First-principles data

3C-SiC, strontium replacing carbon, q = +4, defect density 1×10²⁰ cm⁻³, without phonon-carrier scattering
functional: PBEsol (partly with r2SCAN force constants) + T-matrix and Boltzmann transport
remark: the same calculation in r2SCAN missed its lab check on dopants that give free carriers; the defect's scattering is probably a little low; from a small supercell, whose images affect the defect strongly; rough, as an atom is too loosely held to be harmonic
κ_L (300 K, defect IFC perturbation only): 161 W/(m·K)